Simulation summary

RPBE on r2SCAN geometries predicts that Mg at an Ta site in a-TaC (avg. over sites) (remark: not checked against measurements; a learned potential made the glass; other atoms move most in some hops; some hops don't start from their lowest state; only 2 sites gave a value; sites were chosen for an easy hop of the host's atom) has a migration barrier into a neighboring Ta vacancy of 0.76 eV and an activation energy offset from tantalum self-diffusion by vacancy hopping (migration energy difference minus vacancy binding energy) of -0.75 eV. HSE06 on r2SCAN geometries predicts that an O atom (bonded to 2 In and 1 Ga; 3.79 Å from the defect) at interstitial H (charge -1; as a hydroxyl; nearest metals In at 2.7 Å, In at 2.7 Å, Ga at 2.9 Å, In at 3.0 Å and In at 3.0 Å) in amorphous In-Ga oxide (In:Ga = 1:1) (remark: such values missed their lab check; a learned potential made the glass; metals trap two of the electrons, and in HSE06 such forms are almost never as stable as charge +1) has a ¹⁷O quadrupolar coupling constant C_Q of 4.15 MHz. r2SCAN predicts that an H atom (neighbours Zn at 1.71 Å (which has 3 O), Zn at 1.78 Å (4 O), Zn at 2.05 Å (4 O); nearest O at 2.52 and 2.60 Å) at interstitial H (charge 0; as H on metal; nearest metals Zn at 1.7 Å, Zn at 1.8 Å, Zn at 2.1 Å, Zn at 3.5 Å and Ga at 3.5 Å) in amorphous indium gallium zinc oxide with an atomic ratio of In:Ga:Zn = 2:1:3 (remark: a learned potential made the glass; the structure isn't a minimum in HSE06; this form is never the stable one in HSE06) has a ¹H isotropic hyperfine parameter a of 413 MHz, a ¹H hyperfine coupling tensor principal component (smallest in magnitude) of 412 MHz, an A_mid(¹H) (hyperfine principal value of intermediate magnitude) of 414 MHz and a principal ¹H hyperfine coupling constant of greatest magnitude of 414 MHz. r2SCAN gives interstitial H at the I2 stacking fault on (0001) in Os in P63/mmc (remark: not checked against measurements) a defect–fault interaction energy at the energetically preferred fault site, negative if attractive of -0.235 eV. r2SCAN+rVV10 gives the etch step (*Si)2(*SiF)Si• + CHF3(g) → (*Si)2(*SiF)SiF + CHF2(g) (the dangling bond taking F from CHF3) on F-terminated Si(100)-(2×1), one F per dimer atom (1.18 nm^2 surface supercell) (remark: not checked against measurements) an adsorption energy of the unreacted molecule (negative = exothermic) of -0.33 eV, an energy change of reaction, separated reactants to products after desorption of -0.28 eV, a ΔE_rxn (separated reactants → adsorbed products, before desorption) of -0.62 eV and an E_des of the gaseous product of 0.34 eV. r2SCAN + Boltzmann transport with a constant relaxation time gives Pd7Ga3 in #12 (structure optimized with r2SCAN, axes chosen so that a > c > b) (remark: this method missed its lab check on Hall coefficients for a constant mean free path; so anisotropic that a polycrystal's value can lie far from the mean) an ordinary Hall coefficient R_0 in the weak-field limit at 295 K, averaged over directions (negative for electron-like carriers) of 0.878 ×10⁻¹⁰ m³/C. optB88-vdW//rev-vdW-DF2 gives the reaction Al(CH3)2* → Al(CH3)* + CH3* on Rh(211) (remark: the same calculation in rev-vdW-DF2 missed its lab check) an activation barrier relative to the adsorbed reactant of 0.02 eV. r2SCAN predicts that an O atom (bonded to 2 In, 1 Ga and 1 Zn; to 1 In, 1 Ga and 1 Zn without the defect; 3.91 Å from the defect) at an O vacancy (charge 0; the missing O was bonded to 2 In and 2 Ga; nearest metals In at 1.9 Å, Ga at 2.2 Å, In at 2.3 Å, Ga at 2.4 Å and In at 2.9 Å) in amorphous indium gallium zinc oxide with an atomic ratio of In:Ga:Zn = 3:2:1 (remark: not checked against measurements; a learned potential made the glass; with the core hole its sign may differ) has an initial-state O 1s core-level binding energy shift relative to the O average in the defect-free film of 0.69 eV and an initial-state O 1s core-level shift (CLS) from the same atom's binding energy in the pristine structure of 0.29 eV. r2SCAN-D4/SMD//B3LYP-D4 with no outer waters predicts that the aqueous equilibrium [Zn(C3H2O4)(H2O)4] + C3H2O4²⁻ ⇌ [Zn(C3H2O4)2(H2O)]²⁻ + 3 H2O (ligand, in any protonation state: malonate) (remark: the same calculation in ωB97M-V/SMD missed its lab check; the method's mean absolute error on like measurements is 8.8 log units) has a log10 of the stability constant at 25 °C of 10.7. RPBE//rev-vdW-DF2 gives Al–F bond cleavage in Al(CH3CH(CH2)CH3)F2* yielding Al(CH3CH(CH2)CH3)F* and F* on the Al/Ni termination of NiAl(110) (remark: no saddle was found on the path; the top lies below the separated reactants or products) a barrier along the proposed path, relative to the adsorbed reactant of 0.58 eV and an E_max(proposed path) − E(gas-phase reactant) of -0.30 eV. PBE0-D3(BJ)//ωB97X-D3(BJ) predicts that the reaction ReOCl3(g) + e⁻ → ReOCl2⁺(g) + Cl⁻(g) + e⁻ (remark: not checked against measurements; a ground state's spin is unsure) has a thermochemical threshold at 0 K of 8.65 eV. r2SCAN+rVV10 predicts that a single Ru adatom on Ru(0001) with 25% of the surface-layer atoms replaced by Ta (remark: functionals disagree on its spin; the added element's arrangement is assumed) has a shortest interatomic distance to Ru at the top of the lowest hopping barrier of 2.35 Å, a saddle-point height over the outermost atom of the clean surface, lowest-energy hopping path of 1.84 Å, a Bader charge at the saddle point of the lowest-barrier hop of -0.26 e and a size of the adatom's Hirshfeld spin moment at the activated state of the easiest hop of 1.23 Bohr magnetons.